Calculated properties

Crystal & Space group & Case & Method & Remark & Substitution energy [eV] \\
\hline
LaPt4Zn & Cmmm & Mg substituting for Zn, 1 in 6 & r2SCAN meta-GGA & - & -0.29 \\
WMoSTe3 & Cm & As substituting for Te (site 1 of 3), 1 in 12 & PET-OMat-S (machine-learned potential) & doubtful: it includes the strain energy of another functional's geometry & 0.61 \\
MoSi2-type Cr2Al & - & rhenium substitutional on chromium, 1 in 18 & DFT (PBEsol) & - & -0.19 \\
Ga4Al3Sb7 & P1, triclinic & zinc substitutional on aluminum (site 1 of 2), 1 in 6 & DFT (PBEsol) & doubtful & 0.39 \\